Simulation summary

- gaseous Ir(acac)(CO)2, name: (acetylacetonato)dicarbonyliridium: G0W0@ωB97X-D3(BJ)//ωB97X-D3(BJ) (remark: not checked against measurements) binding energy of the occupied level numbered 7 from the HOMO, degenerate sets counted once 12.0 eV, binding energy of the occupied level numbered 8 from the HOMO, degenerate sets counted once 13.0 eV, binding energy of the occupied level numbered 9 from the HOMO, degenerate sets counted once 13.6 eV, binding energy of the occupied level numbered 10 from the HOMO, degenerate sets counted once 14.0 eV, binding energy of the occupied level numbered 11 from the HOMO, degenerate sets counted once 14.1 eV, binding energy of the occupied level numbered 12 from the HOMO, degenerate sets counted once 14.7 eV
- Si3N4(0001) (β phase, NH2: 6.0 nm⁻², NH: 6.0 nm⁻²), N atom (in C9H24N3Zr; bonded to 2 C and Zr; one of 3 alike) of the adsorbed product of the step N-H* + Zr(NEtMe)4 → N-Zr(NEtMe)3* + HNEtMe, at a coverage of 0.67/nm²: HSE06 ΔSCF on r2SCAN+rVV10 geometries (remark: its lab check passed, but had no case like this; the product may have lower forms) EB(N 1s) (adsorbate-free surface E_vac = 0, calibrated to one experimental line) 401.23 eV, N 1s CLS relative to the substrate component 0.79 eV
- (110) facet of CuBr, top Cu atom (originally bonded to 3 Br) carrying 1 CO, 1.78 nm² surface cell: r2SCAN+rVV10 (remark: the whole slab distorted, so it may not be the real surface) Bader partial charge on the copper atom 0.65 e, net Bader charge of all ligands -0.09 e, displacement of the Cu atom toward the vacuum 0.83 Å, shortest surface bond of the Cu atom 2.48 Å, number of bonds still linking the Cu atom to the surface 3
- bixbyite In2O3 in #206, P at an interstitial site (P(i)), q = +5, defect density 1×10²⁰ cm⁻³, RTA at 300 K, without phonon-carrier scattering: HSE06 (partly with r2SCAN force constants) + T-matrix and Boltzmann transport (remark: the same calculation in r2SCAN missed its lab check on dopants that give free carriers; the defect's scattering is probably a little low; rough, as an atom is too loosely held to be harmonic) phonon frequency at 50% cumulative lattice thermal conductivity 1.2 THz, phonon mean free path (MFP) at which cumulative κ reaches 50% of the total 28 nm
- short-circuited RuAl(110)/Hf0.5Zr0.5O2(001)/RuAl(110) capacitor with a ferroelectric Pca2_1 film, idealized single-domain stack with sharp interfaces, ordered alloy film of 10 cation planes, its in-plane lattice imposed on RuAl (CsCl prototype), polarization taken as the change from cubic fluorite: PBEsol on r2SCAN+rVV10 geometries (remark: not checked against measurements) out-of-plane electric field in the film (negative when opposite to the polarization) 0.2 MV/cm
- Pd2Si in #189, Mg dopant on a Si site (Mg(Si)), most favorable crystallographically distinct site, rich conditions limited only by the pure elements or spontaneous vacancies, no other intermetallics or compounds included: optB86b-vdW on r2SCAN geometries (remark: not checked against measurements) solution energy of Mg under Pd-rich conditions, relative to bulk Mg -1.78 eV, solution energy of Mg under Si-rich conditions, relative to bulk Mg 0.24 eV
- H3PO4-mediated Si–O bond hydrolysis in SiF3–OSi(OH)F2 (SiO2 cluster model) in water, 3 additional explicit H₂O, etchant at 1 mol L⁻¹, associative reaction path: ωB97M-V/C-PCM//B3LYP-D4 (remark: this method missed its lab check; no saddle was found, so a constrained structure stands in for it) Gibbs free energy of the first transition state (Si-O bond formation) relative to the separated reactants at 25 °C 19.5 kJ/mol
- adsorbed Ir(acac)3 → adsorbed Ir(CH3C(O)CC(CH3)O)(acac)2 + adsorbed H on Ir(211) pre-covered by H at 5.5 nm⁻², 1.82 nm² cell, acac: acetylacetonate: harmonic transition-state theory on rev-vdW-DF2 (remark: this method missed its lab check on clean surfaces' barriers; any barrier to entering the layer is left out; may be too fast, as any rise to the separated fragments isn't counted) log10 of the reactive uptake coefficient at 300 °C, excluding site blocking by the layer 0.0